DFT results

reaction Ir(EtCp)(cod)* → Ir(cyclo[C(CHCH3)CHCHCHCH])(cod)* + H* on Ir(111) precovered with 3.7 CO per nm², 1.61 nm² cell, cod: 1,5-cyclooctadiene | harmonic transition-state theory on RPBE//rev-vdW-DF2 (remark: any barrier to entering the layer is left out; may be too fast, as any rise to the separated fragments isn't counted) | log10(reaction probability per collision from the gas) at 300 °C, site blocking by the layer ignored: -17.4
the reaction Ni(PF3)4* → Ni(PF3)3* + PF3* on Al/Ni-terminated NiAl(110) precovered with 4.9 Al(CH3) per nm², 1.64 nm² cell | harmonic transition-state theory on RPBE//rev-vdW-DF2 (remark: any barrier to entering the layer is left out; only an estimate, as no saddle converged) | log10(reaction probability per collision from the gas) at 300 °C, site blocking by the layer ignored: -25.0
Rh(Me-amd)(CO)2* → Rh(CH3NC(CH3)NCH2)(CO)2* + H* on Rh(111) with 23.5 B nm⁻² preadsorbed, 1.57 nm² cell, Me-amd: N,N'-dimethylacetamidinate | harmonic transition-state theory on rev-vdW-DF2 (remark: this method missed its lab check on clean surfaces' barriers; the layer has a lower arrangement that the search missed; the surface itself rearranges; the search may have missed a lower arrangement of the layer) | log10 of the reaction probability per gas-surface collision at 300 °C: 0.0
the reaction CH3CH(CH3)OH* → CH3CH(CH2)OH* + H* on Mo(110) precovered with 2.3 acac per nm², 1.75 nm² cell, acac: acetylacetonate | harmonic transition-state theory on optB88-vdW//rev-vdW-DF2 (remark: the same calculation in rev-vdW-DF2 missed its lab check on clean surfaces' barriers; the layer has a lower arrangement that the search missed; any barrier to entering the layer is left out; may be too fast, as any rise to the separated fragments isn't counted) | log10(reaction probability per collision from the gas) at 300 °C, site blocking by the layer ignored: -7.1
N2H4(a) → NH2NH(a) + H(a) on Ru(10-15) precovered with 2.2 trimethylenemethane/nm², 1.35 nm² cell, tmm: trimethylenemethane | harmonic transition-state theory on RPBE//rev-vdW-DF2 (remark: the layer has a lower arrangement that the search missed; counts from the reactant's rearranged layer; the search may have missed a lower arrangement of the layer; any barrier to entering the layer is left out) | log10(reaction probability per collision from the gas) at 300 °C, site blocking by the layer ignored: -0.5
the reaction NiCp(NO)* → Ni(Cp)* + NO* on Si-terminated NiSi2(111) precovered with 5.2 I per nm², 1.15 nm² cell | harmonic transition-state theory on optB88-vdW//rev-vdW-DF2 (remark: the same calculation in rev-vdW-DF2 missed its lab check on clean surfaces' barriers; may be too fast, as any rise to the separated fragments isn't counted) | log10(reaction probability per collision from the gas) at 300 °C, site blocking by the layer ignored: -1.9
splitting of surface-bound SiH3N(CH3)2 into adsorbed SiH2N(CH3)2 and one hydrogen adatom on the silicon-terminated (110) face of Mo3Si precovered with 5.9 iodine atoms per square nanometer, simulation cell of 1.35 nm² in the surface plane | harmonic transition-state theory on RPBE//rev-vdW-DF2 (remark: the layer rearranges into a higher form than its reference, and a lower one may exist; getting through the layer probably has a higher barrier; may be too fast, as any rise to the separated fragments isn't counted) | log10(reaction probability per collision from the gas) at 300 °C, site blocking by the layer ignored: -28.1
dissociation of adsorbed Ta(CH3)3Cl2 into adsorbed Ta(CH3)2Cl2 and CH3 on Si-terminated TaSi2(10-12) with 17.7 preadsorbed Ta atoms per nm², simulation cell of 1.53 nm² in the surface plane | harmonic transition-state theory on rev-vdW-DF2 (remark: this method missed its lab check on clean surfaces' barriers; the layer has a lower arrangement that the search missed; the surface itself rearranges; the saddle is mainly another motion than the bond's breaking; may be too fast, as any rise to the separated fragments isn't counted) | log10 of the reaction probability per gas-surface collision at 300 °C: 0.0